DFT results

Compound  Symmetry  Case  Method  Remark  Result
TiTaAl6  P4/mmm  Si substituting for Al (next to 8 Al, 2 Ta and 2 Ti), 1 in 24  r2SCAN  -  substitutional energy 0.1 eV
hexagonal ZrN  P6_3/mmc  -  PBEsol  -  electronic DOS in a window of about ±0.4 eV centered on the Fermi energy 0.272 states/eV per atom
orthorhombic NiPt7  Fmmm  short dopant–dopant distance  vdW-DF  doubtful: it includes the strain energy of another functional's geometry  pair binding energy (negative = bound) -0.142 eV
rhombohedral In4P2AsSb  R3m  neutral Sb-on-As antisite (Sb_As), supercell size: 32 atoms  HSE06  -  calculated E_gap (HOMO-LUMO) 0.000 eV